Computed values

Within ωB97X-D3(BJ), the reactant complex for gas-phase oxidative addition of N$_{2}$H$_{4}$ to CuCl to give Cu(NH$_{2}$)$_{2}$Cl (calculated as a singlet) is found to have a scissile N–N bond distance of 1.43 angstrom, a Mayer bond order of the N-N bond cleaved in the reaction of 1.06, a Cu···N separation for the shorter bond made in the reaction of 1.96 angstrom, a Mayer bond order (MBO) of the shorter Cu–N bond made in the reaction of 0.53, a r(Cu–N) for the longer of the bonds formed in the reaction of 2.86 angstrom and a Cu–N bond order (Mayer) for the longer of the bonds formed in the reaction of 0.00.
the pre-reactive complex for the oxidative addition reaction RhCl(PF₃) + N₂H₄ → Rh(NH₂)₂Cl(PF₃) in the gas phase (spin multiplicity 3) was studied in ωB97X-D3(BJ), where its scissile N–N bond distance equals 1.43 angstrom, its Mayer bond order of the N-N bond cleaved in the reaction equals 1.05, its Rh···N separation for the shorter bond made in the reaction equals 2.27 angstrom, its Mayer bond order (MBO) of the shorter Rh–N bond made in the reaction equals 0.35, its r(Rh–N) for the longer of the bonds formed in the reaction equals 3.02 angstrom and its Rh–N bond order (Mayer) for the longer of the bonds formed in the reaction equals 0.03.
Within r2SCAN meta-GGA, the interstitial N-N pair in cubic aluminum (Fm$\bar{3}$m) (periodic simulation cell of 108 sites) is found to have a d(N–N) in the lowest-energy structure found of 2.84 angstrom.
the formation of Pt(NH₂)₂Cl₂(CO)₂ from PtCl₂(CO)₂ and N₂H₄ by gas-phase oxidative addition was studied in ωB97X-D3(BJ), where its r(N···N) in the product, broken bond equals 2.90 angstrom, its bond order (Mayer) of the cleaved nitrogen–nitrogen bond in the reaction product equals 0.00, its new Pt–N bond length in the product equals 2.00 angstrom, its Mayer bond order of the new Pt-N bond in the product equals 0.98 and its Hirshfeld charge of the platinum atom in the product equals 0.55 e.